Computed values

[r2SCAN] amorphous InGaZnO4 quenched at 3 K/ps, Zn atom (bonded to 4 O; 2.57 Å from the defect) at interstitial H (charge -1; as a hydroxyl; nearest metals Zn at 2.3 Å, Zn at 2.6 Å, Zn at 2.6 Å, In at 2.7 Å and Zn at 2.9 Å) (remark: such values missed their lab check; a learned potential made the glass; metals trap two of the electrons, and in HSE06 such forms are almost never as stable as charge +1; includes a lasting rearrangement of the glass): C_Q(⁶⁷Zn) = 20.0 MHz, asymmetry parameter of the nuclear quadrupole interaction = 0.71